{"compound": "Mg2LaAg2", "space_group": "I4/mmm", "method": "PET-OMat-S (machine-learned potential)", "bulk modulus B [GPa]": 52}